According to PBEsol + transition-state theory with r²SCAN vibrations, complex of one Nb atom on an Si site and one Si vacancy in hexagonal NbSi₂ in P6₂22 (remark: the same calculation in r2SCAN missed its lab check on diffusion in compounds) has a log10 of the defect's own diffusion coefficient in cm²/s at 300 °C (along c) of -16.9.